DFT results

BaBF$_5$ (Pmn2$_1$, #31), +1.5% biaxial strain in the (001) plane, other dimensions held
functional: PET-OMat-S+D3(BJ) (machine-learned potential)
elastic strain energy: 1.994 meV/atom
average in-plane stress (tensile positive): 1.457 GPa

Ir$_5$Ni$_7$ (P3m1, #156)
functional: HSE06
remark: doubtful: it includes the strain energy of another functional's geometry
formation energy from the elements: 0.0 eV atom⁻¹

C$_{10}$H$_7$F$_2$N$_3$O (P$\bar{1}$, #2), at 1.5 GPa
functional: HSE06+D3
a-axis length: 4.616 Å
unit-cell parameter b: 9.541 Å
lattice constant c: 10.16 Å
density: 1.732 g/cm³
mean nearest-neighbour (NN) spacing: 1.184 Å
shortest center-to-vertex distance in the N coordination polyhedron: 1.316 Å

CuSn$_2$As$_3$ (Cc, #9), +4.5% shear strain between [100] and [010]
functional: HSE06
remark: doubtful: the k-points may have missed a band edge, or a crossing of bands
calculated energy band gap: 0.2 eV

CuPN2 (I-42d), -1.2% biaxial strain in the (001) plane
functional: HSE06
perpendicular strain ε$_⊥$ along the (001) normal: 1.212 %

Si$_3$O$_4$ (Pbam, #55)
functional: r2SCAN
Hill-averaged shear modulus G$_H$: 122.1 GPa
E$_{VRH}$: 294.2 GPa
Poisson's ratio (Hill): 0.205
isotropic aggregate V$_P$: 9.658 km s⁻¹
polycrystalline shear wave velocity: 5.885 km s⁻¹
θ$_D$^el: 899.1 K

C$_4$H$_{14}$I$_2$CoN$_2$O$_6$ (P2$_1$/c, #14)
functional: PBEsol
Hill-averaged shear modulus G$_H$: 6.23 GPa
E$_{VRH}$: 15.74 GPa
largest single-site spin moment (m$_{max}$): 2.501 μ_B
Poisson's ratio (Hill): 0.262
isotropic aggregate V$_P$: 2.846 km s⁻¹
polycrystalline shear wave velocity: 1.615 km s⁻¹

YCo$_3$Ni$_2$ (P6/mmm, #191), spins up-up-down
functional: PBEsol
magnetization M: 0.0 μ_B/atom

In$_2$O$_3$ (indium oxide) (Cmc2$_1$, #36)
functional: HSE06
calculated energy band gap: 2.7 eV
measured: In2O3 (bixbyite): optical gap 3.7 eV (onset of strong direct absorption, not the fundamental gap, optical absorption)

Zn$_8$Si (I4/mmm, #139)
functional: MS-B86bl
remark: doubtful: the k-mesh, or the interpolation on it, may be too coarse
electronic DOS in a window of about ±0.2 eV centered on the Fermi energy: 0.267 states/eV per atom

BiPSe$_3$ (P2$_1$/m, #11)
functional: PBE0
calculated energy band gap: 1.2 eV

V2Mn3CoPb2 (R3m)
functional: PBEsol
formation energy from the elements: 0.3 eV atom⁻¹

FeIr$_3$ (Pm$\bar{3}$m, #221), +2.25% biaxial strain in the (111) plane, other dimensions held
functional: BEEF-vdW
electronic DOS in a window of about ±0.4 eV centered on the Fermi energy: 1.115 states/eV per atom
largest single-site spin moment (m$_{max}$): 2.688 μ_B

CuAuInSn2 (P3m1)
functional: TM
volume per atom: 22 Å³ per atom

Ba$_2$SrCaTe$_4$ (P2/m, #10)
functional: WC
formation energy from the elements: -1.8 eV atom⁻¹

Rb$_2$CsYF$_6$ (Fm$\bar{3}$m, #225)
functional: SevenNet-0 (machine-learned potential)
formation energy from the elements: -3.2 eV atom⁻¹